With BEEF-vdW, we obtain for the (010) surface of LiAg3Ru2O6 (C2/m) (8.9 Å film) (remark: doubtful: it includes the strain energy of another functional's geometry) a surface energy of 1.05 J/m².
With rev-vdW-DF2, we obtain for a neutral Sbᵢ center in GeSb₂Se₄ (R3m) (cell size N_atoms = 28) a largest shift of a host atom of 2.388 Å.
Calculations on the (110) surface of Mn₂CoSn (F4̄3m) (d_slab = 6.3 Å) with DFT-PBEsol (remark: doubtful: the cells may be in different spin or electronic states, so their differences needn't come from the stated change) yield a density of states within about 0.2 eV of the Fermi level of 0.882 states/eV per atom, a spin polarisation near the Fermi level of -18.95 % and a largest spin moment on one atom of 3.608 μB.
With r²SCAN+D4, we obtain for a neutral V_Ca center in Ca₂AgCu₄As₃ (P4̄m2) (cell size N_atoms = 30) a density of states within about 0.4 eV of the Fermi level of 0.277 states/eV per atom.
With vdW-DF3-opt1, we obtain for the (100) surface of Pd₂CuIn (I4/mmm) (d_slab = 8.1 Å) a work function of 4.71 eV.
Calculations on a neutral Pt_Fe center (14-fold site) in FePtNi (P4mm) (24-atom supercell, elemental reference states) with DFT (r2SCAN) yield a formation energy of -0.07 eV.
Calculations on the (101) surface of Nb8Ru (I4/mmm) (9.2 Å film) with r²SCAN+SOC (remark: doubtful: it includes the strain energy of another functional's geometry) yield a surface energy of 2.63 J/m².
Calculations on the (110) surface of ordered Ta₀.₂₅Nb₀.₇₅Ru (P4/mmm) (d_slab = 8.6 Å) with hybrid DFT (HSE06) yield a calculated band gap of 0.00 eV.